DFT (r2SCAN) run on hexagonal RbBa₃SrFe₄TaO₁₃ in P6₃mc, hexagonal finished: largest atomic moment = 3.77 μB, magnetisation = 0.00 T, lead of parallel spins over the best other order = -392.6 meV per magnetic atom
hybrid DFT (HSE06) run on monoclinic NH₄Mo₂F₁₃ in C2, monoclinic finished: computed least direct gap = 5.02 eV
r2SCAN+rVV10 run on monoclinic SiCO₄ in C2, monoclinic finished: density = 2.08 g/cm³, energy above competing phases = 29 meV/atom, cohesive energy = 6.18 eV/atom
r2SCAN+DMFT at 600 K with a fixed double counting, paramagnetic run on rhombohedral Co₃Ga₄ in R3̄m, rhombohedral finished: paramagnet's gap by DMFT = 0.0 eV, mass enhancement by DMFT = 1.39, electronic heat capacity coefficient γ by DMFT, per formula unit = 16.0 mJ/(mol K²), largest instantaneous local moment along one axis by DMFT = 1.39 μB, paramagnet's largest lasting local moment along one axis by DMFT = 0.18 μB
r2SCAN+rVV10 run on tetragonal NaBiSn₂Te₄ in P4/mmm, tetragonal, (210) slab finished: surface energy = 0.4 J/m²
DFT-LDA run on cubic CoGa₂ in Fm3̄m, cubic finished: bulk modulus = 143 GPa
DFT (r2SCAN) run on orthorhombic Y₂Si₅ in Cmcm, orthorhombic, ISPIN = 1 finished: volume = 20 Å³ per atom
DFT (r2SCAN) run on orthorhombic Mn₅Ni₅Ga₂ in Amm2, orthorhombic (remark: the magnetic order is undecided) finished: net moment = 0.4 μB per atom
r2SCAN+U run on triclinic Hf₂TiO₅ in P1, triclinic finished: energy of formation = -3.5 eV per atom
r2SCAN+rVV10 run on monoclinic SiP₂N₄S in P2₁, monoclinic finished: energy of formation = -0.6 eV per atom
r2SCAN+rVV10 run on WBi in P-3m1 finished: net moment = 0.0 μB per atom
DFT (r2SCAN) run on cubic Ca₃Zr₄As₃ in Im3̄m, cubic finished: density = 4.76 g/cm³, energy above competing phases = 306 meV/atom, cohesive energy = 4.49 eV/atom, states at Fermi level = 0.65 per eV per atom
DFT (r2SCAN) run on Dy2MgS4 in Pbam finished: density = 5.31 g/cm³, energy above competing phases = 53 meV/atom [experiment: Dy2MgS4 (MnY2S4 type, Cmc21): density 5.26 g/cm³ (X-ray)]
DFT (r2SCAN) run on monoclinic Zr₆AlGe in P2₁/m, monoclinic finished: density = 6.30 g/cm³, energy above competing phases = 117 meV/atom, cohesive energy = 5.54 eV/atom, states at Fermi level = 0.88 per eV per atom
DFT (r2SCAN) run on rhombohedral Bi₆RhO₁₂ in R3̄, rhombohedral finished: energy of formation = -1.1 eV per atom
DFT (r2SCAN) run on Sr₂MgGe₂O₇ melilite finished: volume = 15 Å³ per atom
r2SCAN+U run on tetragonal Cr₄Nb₅O₁₈ in P4₂nm, tetragonal finished: volume = 11 Å³ per atom
DFT (r2SCAN) run on GdFeO3-type LaTiO₃ finished: net moment = 0.0 μB per atom [experiment: LaTiO3 (phase not stated): saturation moment per atom 0.0014 μB (4.2 K, weak ferromagnet)]
r2SCAN+rVV10 run on InReS3 in P-1 finished: energy of formation = -0.6 eV per atom
r2SCAN+rVV10 run on triclinic ZnCO₃·5H₂O in P1̄, triclinic finished: bulk modulus = 41 GPa
DFT (r2SCAN) run on monoclinic WRuIr₂Pt in Cm, monoclinic finished: volume = 15 Å³ per atom
DFT (r2SCAN) run on Zn4BeO5 in Cmc21 finished: energy of formation = -1.9 eV per atom
r2SCAN+U run on monoclinic Fe₂WO₆ in Cc, monoclinic finished: bulk modulus = 114 GPa
r2SCAN+U run on cubic Cu₃Ti₂Ru₂O₁₂ in Pn3̄, cubic finished: density = 5.70 g/cm³, energy above competing phases = -9 meV/atom